Simulation summary

Si-rich a-SiN:H with 13 at.% H (Si52N56H16 model), reaction Si-Si + NH3 → Si-NH2 + H-Si of one molecule with one Si-Si bond, d(Si–Si) = 2.43 Å, site selected for a low-lying TS, attacked Si (3 N + 1 Si), leaving Si (1 H + 2 N + 1 Si, at 106°, 110° and 117° to the bond) by rev-vdW-DF2 on r²SCAN+rVV10 geometries (remark: not checked against measurements; the glass is a bond-switching model) -> energy of the molecule beside the bond before it reacts (relative to the free gas and the empty glass) -0.35 eV
non-crystalline SiOₓ of composition x = 1.75 (Si40O70 cell), reaction Si-Si + H2 → Si-H + H-Si of one molecule with one Si-Si bond, d(Si–Si) = 2.37 Å, bond selected for a low-lying TS and product, attacked Si bonded to 3 O + 1 Si, leaving Si bonded to 3 O + 1 Si, angles 107°, 110°, 112° to the bond by r²SCAN on r²SCAN+rVV10 geometries (remark: not checked against measurements; the glass is a bond-switching model) -> energy of the molecule beside the bond before it reacts (relative to the free gas and the empty glass) -0.02 eV
amorphous silicon oxycarbide with 9% C and no H (modelled as Si42C10O64), reaction Si-C + HBr → Si-Br + H-C of one molecule with one Si-C bond, at one 1.97 Å bond picked for a low product, with the attacked Si bonded to 3 O and 1 C, and the leaving C to 4 Si at angles of 100°, 110° and 111° to the bond by PBE0-D3(BJ) on r²SCAN+rVV10 geometries (remark: not checked against measurements; the glass is a bond-switching model) -> energy of the molecule beside the bond before it reacts (relative to the free gas and the empty glass) -0.48 eV
non-crystalline Zr2Al2O7, reaction Zr-O + HBr → Zr-Br + H-O of one molecule with one Zr-O bond, for cleavage of one typical Zr–O bond of length 2.19 Å, Zr center bound to 7 O, departing O bound to 1 Al and 3 Zr, angles at O of 101°, 105° and 114° to the bond by rev-vdW-DF2 on r²SCAN+rVV10 geometries (remark: not checked against measurements; a learned potential made the glass; other bonds change too; the search is unsure in glasses with a metal) -> energy of the molecule beside the bond before it reacts (relative to the free gas and the empty glass) 4.13 eV